First-principles data

When BeFeNiSi2 [P3m1] is calculated with r²SCAN, the density is 5.30 g/cm³, the energy above competing phases is 62 meV/atom, the cohesive energy is 4.80 eV/atom and the states at Fermi level is 0.29 per eV per atom.